Calculated properties

1. potassium strontium hexanitrocuprate(II) (#69): r2SCAN+U mean Bader basin volume V_Bader of K 20.9 Å3, mean Bader basin volume V_Bader of Sr 15.8 Å3, mean Bader basin volume V_Bader of Cu 9.8 Å3, mean Bader basin volume V_Bader of N 8.2 Å3, mean Bader basin volume V_Bader of O 14.9 Å3
2. AsClO5Rb6 (#216): r2SCAN+rVV10 mean Bader basin volume V_Bader of Rb 30.0 Å3, mean Bader basin volume V_Bader of As 8.3 Å3, mean Bader basin volume V_Bader of O 19.6 Å3, mean Bader basin volume V_Bader of Cl 50.0 Å3
3. Ca-In-Sn compound Ca4In3Sn (#123): r²SCAN mean Bader basin volume V_Bader of Ca 15.5 Å3, mean Bader basin volume V_Bader of In 40.7 Å3, mean Bader basin volume V_Bader of Sn 42.3 Å3
4. thallium iron fluoride TlFe3F9 (#38): r2SCAN+U mean Bader basin volume V_Bader of Tl 32.8 Å3, mean Bader basin volume V_Bader of Fe 8.1 Å3, mean Bader basin volume V_Bader of F 15.1 Å3
5. Rb3K4O2I3 (Immm): r2SCAN+rVV10 mean Bader basin volume V_Bader of Rb 27.8 Å3, mean Bader basin volume V_Bader of K 23.2 Å3, mean Bader basin volume V_Bader of O 21.2 Å3, mean Bader basin volume V_Bader of I 61.3 Å3
6. magnesium nickel rhodium oxide MgNiRhO4 (#74): r2SCAN+U mean Bader basin volume V_Bader of Mg 5.4 Å3, mean Bader basin volume V_Bader of Ni 8.4 Å3, mean Bader basin volume V_Bader of Rh 10.9 Å3, mean Bader basin volume V_Bader of O 12.6 Å3
7. Rb2Sb2Se6Sn (#147): r2SCAN+rVV10 mean Bader basin volume V_Bader of Rb 29.1 Å3, mean Bader basin volume V_Bader of Sn 17.0 Å3, mean Bader basin volume V_Bader of Sb 26.4 Å3, mean Bader basin volume V_Bader of Se 36.9 Å3
8. calcium cobalt ruthenium carbide CaCoRuC2 (#119): r²SCAN mean Bader basin volume V_Bader of Ca 13.3 Å3, mean Bader basin volume V_Bader of Co 10.5 Å3, mean Bader basin volume V_Bader of Ru 14.2 Å3, mean Bader basin volume V_Bader of C 13.1 Å3
9. La3Ge2 (P4/mbm): r²SCAN mean Bader basin volume V_Bader of La 27.7 Å3, mean Bader basin volume V_Bader of Ge 30.9 Å3
10. strontium chromium fluoride SrCrF6 (#12): r2SCAN+U mean Bader basin volume V_Bader of Sr 16.4 Å3, mean Bader basin volume V_Bader of Cr 6.3 Å3, mean Bader basin volume V_Bader of F 12.9 Å3
11. FeIrO5 (P-1): r2SCAN+U mean Bader basin volume V_Bader of Fe 7.7 Å3, mean Bader basin volume V_Bader of Ir 10.4 Å3, mean Bader basin volume V_Bader of O 12.2 Å3
12. CaRh2Al9 (I41/amd): r²SCAN mean Bader basin volume V_Bader of Ca 14.4 Å3, mean Bader basin volume V_Bader of Rh 34.1 Å3, mean Bader basin volume V_Bader of Al 12.9 Å3
13. PbZr(BO3)2 (R-3c): r²SCAN mean Bader basin volume V_Bader of Pb 21.6 Å3, mean Bader basin volume V_Bader of Zr 10.0 Å3, mean Bader basin volume V_Bader of B 1.6 Å3, mean Bader basin volume V_Bader of O 15.0 Å3
14. C12H8CuN2O4 (#15): r2SCAN+rVV10 mean Bader basin volume V_Bader of N 12.2 Å3, mean Bader basin volume V_Bader of H 5.7 Å3, mean Bader basin volume V_Bader of Cu 11.2 Å3, mean Bader basin volume V_Bader of C 9.0 Å3, mean Bader basin volume V_Bader of O 16.4 Å3
15. n-decane (C10H22): r2SCAN+rVV10 mean Bader basin volume V_Bader of C 8.5 Å3, mean Bader basin volume V_Bader of H 6.7 Å3
16. La2Rh5GaB2 (P4/mbm): r²SCAN mean Bader basin volume V_Bader of La 17.5 Å3, mean Bader basin volume V_Bader of Rh 17.0 Å3, mean Bader basin volume V_Bader of Ga 15.5 Å3, mean Bader basin volume V_Bader of B 8.2 Å3